Calculated properties

Calculations on ZrNb2MoN4 in P3m1, No. 156 with HSE (remark: doubtful: it includes the strain energy of another functional's geometry) yield a formation enthalpy of -1.1 eV per atom.

Calculations on I at the Te position (I_{Te}) (site 6 of 7) in Mo3VSeTe7 in P3m1, No. 156 (1 in every 21 substituted) with SevenNet-0 (machine-learned potential) (remark: doubtful: it includes the strain energy of another functional's geometry) yield a substitution energy E_sub of 0.1 eV.

With GGA-PBEsol, we obtain for a (100) slab of CaIrFeGe2 in I-4m2, No. 119 (film thickness 6.1 Å) a magnetization M of 0.4 μB per atom.

With DD-r2SCANH, we obtain for KInBr3 in P-3, No. 147 a computed largest eigenvalue gap in the neighborhood of the Fermi level of 4.761 eV and a computed E_gap (HOMO-LUMO) of 4.761 eV.

Calculations on a (0001) slab of Nb2W5 in R-3m, No. 166 (film thickness 12.9 Å) with HSE (remark: doubtful: it includes the strain energy of another functional's geometry) yield a surface formation energy of 3.8 J/m^2.

Calculations on a (100) slab of La8Al2Ge in C2/m, No. 12 (film thickness 8.8 Å) with DFT-LDA yield an electronic density of states near the Fermi level (within about 0.2 eV) of 1.348 states/eV per atom.

Calculations on the (10-11) surface of Mn3Ge2 in R-3m (8.4 Å film) with r²SCAN yield a magnetization M of 2.0 μB per atom.

With vdW-DF-cx, we obtain for a neutral Sn interstitial in CaSnO3 in P21/c (40-atom cell, from the pure elements) (remark: doubtful: it includes the strain energy of another functional's geometry) an E_f of 5.2 eV.

Calculations on TiCo2Al5 in P2/m, No. 10 with HISS yield a computed E_gap of 0.0 eV.

Calculations on a neutral Sb-on-Al antisite (site 3 of 6) in Al6AsSb5 in Cm (48-atom cell, from the pure elements) with GGA-PBEsol (remark: doubtful: it relaxed to a cell whose proportions differ from the given one's by over 8%) yield an E_f of 1.7 eV.

Calculations on a (100) slab of K2CdSnS4 in C2, No. 5 (film thickness 17.7 Å) with DFT-LDA (remark: doubtful: it includes the strain energy of another functional's geometry) yield a surface formation energy of 0.3 J/m^2.

Calculations on a (010) slab of Nb2W2Mo in Fmm2, No. 42 (film thickness 4.5 Å) with PET-OMAD-S (machine-learned potential) yield a surface formation energy of 2.8 J/m^2.

With WC, we obtain for Ti5V3O16 in P1, No. 1 a magnetization M of 0.1 μB per atom.

With r²SCAN, we obtain for Fe2TeSeS2 in Pm, No. 6 an electronic density of states near the Fermi level (within about 0.4 eV) of 0.321 states/eV per atom and a formation energy referenced to the P2/m phases of FeSeS and FeTeS of 13.42 meV/atom.

With rMS-RPBEl, we obtain for a neutral Bi vacancy (V_{Bi}) in BiSO in I4/mmm, No. 139 (30 atoms/cell) (remark: doubtful) a total spin magnetic moment of the cell of 0.003 μB and a highest spin moment of any atom of 0.000 μB.

With optPBE-vdW, we obtain for CsInBr2 in C2/c, No. 15 a formation enthalpy of -1.5 eV per atom.